DFT results

Formula & Space group & Case & experiment & Theory & Result \\
\hline
MoSTe & R3m & - & - & LDA & theoretical largest E_g near the Fermi energy 0.326 eV; theoretical energy gap between occupied and unoccupied states 0.326 eV \\
A-type yttrium oxide & P-3m1 & substitutional N impurity at the O site (N_O) (6-fold site), 11.1% N & undoped Y2O3 (cubic, Ia-3): band gap 5.6 eV & HSE06 & theoretical largest E_g near the Fermi energy 2.428 eV; theoretical energy gap between occupied and unoccupied states 1.752 eV; total magnetic moment per cell 1 Bohr magnetons; largest atomic spin magnetic moment 0.553 Bohr magnetons \\
AlGaInP3 & Imm2 & - & - & PBE0@PBE & theoretical largest E_g near the Fermi energy 2.756 eV; theoretical energy gap between occupied and unoccupied states 2.756 eV \\
CaH8Mg3 & Immm & - & - & PBEsol & theoretical largest E_g near the Fermi energy 2.501 eV; theoretical energy gap between occupied and unoccupied states 2.501 eV \\
AsGa2In3P4 & R3m & substitutional Si impurity at the P site (Si_P) (site 4 of 4), 8.33% Si & - & MS2 & theoretical largest E_g near the Fermi energy 0.947 eV; theoretical energy gap between occupied and unoccupied states 0.000 eV \\
MoS3SeW & P3m1 & substitutional Bi impurity at the S site (Bi_S) (site 2 of 3), 8.33% Bi & - & HSE06 & theoretical largest E_g near the Fermi energy 0.933 eV; theoretical energy gap between occupied and unoccupied states 0.000 eV \\
F6KMg2Na & P4/mmm & - & - & HSE06 & theoretical largest E_g near the Fermi energy 8.895 eV; theoretical energy gap between occupied and unoccupied states 8.895 eV \\
ordered Sb2Se1.5Te1.5 & Pm & neutral Te-on-Se antisite defect (Te_Se) (site 1 of 6), 40-atom cell & undoped Sb2Se1.5Te1.5 (alloy): optical gap 0.09 eV (optical properties) & r2SCAN+D3(BJ)-ATM & theoretical largest E_g near the Fermi energy 0.618 eV; theoretical energy gap between occupied and unoccupied states 0.618 eV \\